- Au2 Dy2 Sn1 (P42/mnm, tetragonal), tin-119 Mössbauer spectra: r²SCAN isomer shift against CaSnO3 or SnO2 (Sn) 1.96 mm/s, quadrupole splitting (Sn) -0.28 mm/s, field gradient Vzz (Sn) 3.41 ×10²¹ V/m², field gradient's asymmetry (Sn) 0.00
- BaSc4S6 (Cmcm): r²SCAN states at the Fermi level 0.43 per eV per atom
- Cs1 Mo2 O8 Sc1 (P-3m1, trigonal): r²SCAN electrons per atom (filled shells, Cs 5p) 6.0, band centre from the valence band top (filled shells, Cs 5p) -5.40 eV, electrons per atom (filled shells, Sc 3d) 1.1, band centre from the valence band top (filled shells, Sc 3d) -2.53 eV, electrons per atom (filled shells, Mo 4d) 3.4, band centre from the valence band top (filled shells, Mo 4d) -3.34 eV
- La3GaO (P4/mmm): r²SCAN (remark: metallic, and in good metals electrons carry most of the heat) bulk over shear modulus 2.72, longitudinal sound speed 3.52 km/s, transverse sound speed 1.75 km/s, mean sound speed 1.96 km/s, Debye temperature 202 K, minimum lattice thermal conductivity 0.46 W/(m K)